Task: estimate the GGA-PBE result for B2 Nd1 Ni1 (Pnma, No. 62).
Answer: a-axis length 6.097 Å, unit-cell edge length b 5.340 Å and cell length c 6.237 Å

Task: estimate the DFT-LDA result for Ni1 Si4 Ti3 (Pm, No. 6) (uniaxially strained by +0.5% along [010]).
Answer: mean atomic volume 13 Å³/atom

Q: What does GGA-PBE give for hexagonal ZnS ((0001)-plane biaxial strain: -2.4%)?
A: The theoretical E_g is 2.1 eV.
Experiment gives unstrained ZnS (2H, P63mc) a band gap of 3.91 eV (2 K, gap at Gamma).

Q: What does GGA-PBEsol give for Cd3In (Pm-3m)?
A: The N(E) within ~0.2 eV of E_F is 0.366 states/eV per atom and the average Fermi velocity is 12.88 10⁵ m/s.

Q: What does PET-OMAD-S+D3(BJ) (machine-learned potential) give for Mg1 S2 Se1 Zn2 (P3m1, No. 156) (remark: without LO-TO splitting)?
A: The highest Γ-point phonon frequency is 371 1/cm.

Task: estimate the GW (G0W0 from PBE) result for ordered GaTe₀.₂₅Se₀.₇₅ (P3m1, No. 156) (+1% strain along [0001], no Poisson relaxation).
Answer: theoretical E_g 1.2 eV

Q: What does GGA-PBE give for C2 Hf1 Si1 (P3m1, No. 156) (in the TiSiC₂ lattice)?
A: The mean nearest-neighbour (NN) spacing is 1.926 Å and the average of the 4 shortest interatomic distances from the Hf site is 2.057 Å.

Q: What does rev-vdW-DF2 give for ordered MgSn₀.₅Si₀.₅Sb₂ (I4̄, No. 82)?
A: The mean atomic volume is 33 Å³/atom.

Task: estimate the PBE+D3(BJ) result for S7 Se1 V1 W3 (P3m1, No. 156) ((0001)-plane biaxial strain: +1.2%).
Answer: N(E) within ~0.4 eV of E_F 0.174 states/eV per atom, spin polarization near E_F -24.96 %, highest spin moment of any atom 0.689 Bohr magnetons, strain energy 4.096 meV per atom and direction-averaged in-plane stress σ_ip (positive for tension) 3.204 GPa

Task: estimate the PET-OMat-S+D3(BJ) (machine-learned potential) result for La1 Mg4 Na1 Sb4 (P2/m, No. 10).
Answer: bulk modulus 42 GPa

Task: estimate the GFN1-xTB (tight binding) result for ordered Ge₀.₅Si₂.₅N₄ (Pm, No. 6) (uniaxially strained by +1% along [010]).
Answer: mean atomic volume 12 Å³/atom

Task: estimate the revPBE result for L10 NiCu.
Answer: lowest q = 0 optical phonon frequency ν_opt (minus sign if imaginary) 182.7 1/cm

Q: What does vdW-DF-cx give for Ge1 Se1 (Ibam, No. 72)?
A: The ΔE_f is -0.2 eV/atom.
In experiments on Ge1 Se1 (Pnma), the formation enthalpy is -50.3 kJ/mol (298.15 K).

Q: What does GGA-PBE give for Al1 Hg1 In1 O2 Se2 (C2, No. 5)?
A: The crystal density is 5.309 g cm⁻³, the mean nearest-neighbour (NN) spacing is 2.113 Å, the a-axis length is 7.824 Å, the unit-cell edge length b is 10.31 Å, the cell length c is 5.495 Å and the conventional-cell β is 131.3 °.

Q: What does vdW-DF-cx give for Co2 Ni1 W3 (P3̄m1, No. 164)?
A: The N(E) within ~0.2 eV of E_F is 0.953 states/eV per atom.

Task: estimate the MS2 result for B3 P2 Sb1 (Imm2, No. 44).
Answer: theoretical direct gap E_g,dir 1.026 eV